formula; space group; theory; remark; ΔE_f [eV atom⁻¹]
Cs2SrCaI6; Fm-3m; PET-MAD-S 1.6 (machine-learned potential); -; -2.01
TaMoCSe2; P3m1; r²SCAN+rVV10; -; -0.63
monoclinic VPt₂Se₄Te₂; C2/m, No. 12; HSE; doubtful: it includes the strain energy of another functional's geometry; -0.55
cubic SrMg₄Sc; F4̄3m, No. 216; HSE; -; 0.00